We ran r²SCAN on hexagonal N<sub>3</sub>Ti<sub>4</sub>Zn (space group P6<sub>3</sub>/mmc) and found that its volume is 11.2 Å³ per atom.

When monoclinic NbO<sub>4</sub>P (space group C2/c) is calculated with r²SCAN, the density is 4.70 g/cm³ and the cohesive energy is 5.80 eV/atom.

We ran r²SCAN on interstitial Cl in Pd2Te (space group Pnma) (remark: with the framework broken) and found that its binding energy of one added Cl atom is -0.35 eV.

We ran r²SCAN on cubic Al<sub>12</sub>Mg<sub>17</sub> (space group I-43m) and found that its mean energy of a set of vacancies is 0.66 eV.